r2SCAN gives tetragonal Cu-Ag compound Cu3Ag in #139 (cell parameters taken from Cu3In) a N(E) within ~0.2 eV of EF of 0.310 states/eV per atom.
PBEsol gives Ca2Cd3Cu2 in C2/m a calculated E_gap of 0.00 eV.
PBEsol gives TiFe4In in F-43m (+0.8% biaxial strain in the (111) plane) (remark: doubtful) a calculated E_gap of 0.00 eV.
PBEsol+DMFT predicts that Ba2MnO4 in I4/mmm has a largest paramagnetic-state d-shell local moment at long times of 2.977 μB and a max. instantaneous d moment of 3.180 μB.
r2SCAN predicts that monoclinic Ni-Ag-Au compound Ni8AgAu in #10 has a crystal density of 10.61 g cm⁻³, an avg. NN distance rNN of 2.461 Å, a lattice parameter a of 4.508 Å, a b lattice parameter of 2.597 Å, a lattice parameter c of 10.47 Å and a β (conventional cell) of 98.29 deg.
HSE06 predicts that monoclinic Nb-Fe-Co compound NbFe2Co8 in #12 has a calculated E_gap of 0.00 eV.
r2SCAN gives orthorhombic lanthanum copper oxide (La2Cu2O5) in #55 (biaxially strained by -2.4% in the (001) plane) a distance from copper to the furthest atom in its first coordination sphere of 1.978 Å and a (001) out-of-plane strain of 1.605 %.
r2SCAN gives Sr2CaRuO6 in I4/m (-2.4% biaxial strain in the (001) plane, other dimensions held) an avg. NN distance rNN of 2.055 Å, a shortest Ru–neighbor distance in the first coordination shell of 1.875 Å and a distance from ruthenium to the furthest atom in its first coordination sphere of 1.953 Å.
rev-vdW-DF2 predicts that orthorhombic Hf2SiGe in #47 has a V/N of 18.4 A^3/atom.
BLYP predicts that tetragonal Pt-Co-Al compound PtCo3Al4 in #123 (remark: doubtful: it includes the strain energy of another functional's geometry) has a formation enthalpy of -0.63 eV/atom.
PBEsol gives InAl3P4 in Amm2 (-2% biaxial strain in the (100) plane) (remark: doubtful) an average high-frequency dielectric constant of 8.898 and a n∞ (orientational average) of 2.983.
HSE03 predicts that zinc-blende cadmium(II) sulfide has an electron effective mass m* of 0.16 m_e. In the lab, CdS (phase not stated) shows an electron mass of 0.204 m_e (300 K, zincblende and wurtzite not distinguished).